WTi3CN (Imm2) / BLYP / density of states within about 0.4 eV of the Fermi level 0.544 states/eV per atom
SnLa3 (Pm-3m), (111) facet, 8.7 Å film / LDA (VWN) / density of states within about 0.2 eV of the Fermi level 1.425 states/eV per atom
C54 titanium disilicide (Fddd), neutral V_Ti center, 36-atom cell, Ti-rich / PBE (remark: doubtful: it includes the strain energy of another functional's geometry) / formation energy 3.80 eV
ordered K1.5Na0.5Se (P-4m2) / PBE / volume 35.6 Å³/atom
ordered Sc0.25Al0.75N (P3m1), Si_Al center (site 1 of 3), 1 in 12 / LDA (remark: doubtful) / net spin moment of the cell 0.000 μB / largest spin moment on one atom 0.000 μB
polydymite (trinickel tetrasulfide) / PBEsol / lattice constant a 9.307 Å [observed: a = 9.48 Å]
AlIn2Cu3O6 (C2/m), (010) facet, 9.6 Å film / LDA (remark: doubtful: it includes the strain energy of another functional's geometry) / surface energy 1.24 J/m2
HfN (P63/mmc), (10-10) surface, 8.1 Å film / PBEsol / density of states within about 0.2 eV of the Fermi level 0.348 states/eV per atom